Compound, Symmetry, Case, Theory, Remark, Result
rhombohedral HgNa₄P₂, "R3̄m, #166", uniaxial [0001] strain of +1.5%, LDA, -, hole eff. mass (directional harmonic avg.) 0.652 m_e
C5H10N10O2, P-1, at 1 GPa, LDA, -, calculated minimum direct band gap 3.171 eV
Hf2MoSiC4, P3m1, -, HSE06, doubtful: it includes the strain energy of another functional's geometry, formation energy from the elements 0.04 eV atom⁻¹
triclinic Ba₂Na₂O₂S₄U, "P1̄, #2", uniaxial [001] strain of +2.4%, DD-r2SCANH, -, calculated energy gap 3.28 eV